Computed values

[r2SCAN+rVV10] short-circuited Pt(001)/PbTiO3(001)/Pt(001) capacitor with a tetragonal P4mm film, 17 cation planes thick, ending in PbO, fcc Pt strained to fit the film, abrupt single-domain model, planes counted from the interface that the polarization points away from (remark: not checked against measurements): mean QTAIM charge of the cations in cation plane 13 = 1.43 e, mean QTAIM charge of the cations in cation plane 14 = 2.29 e, mean QTAIM charge of the cations in cation plane 15 = 1.43 e, mean QTAIM charge of the cations in cation plane 16 = 2.29 e, mean QTAIM charge of the cations in cation plane 17 = 1.16 e